Crystal & Symmetry & Theory & Remark & net magnetic moment μ [μB/atom] \\
\hline
CuCdO2 & I41/amd & r2SCAN & - & 0.00 \\
RuPoBr$_6$ & P-1 & r²SCAN+rVV10 & the magnetic order is undecided & 0.06 \\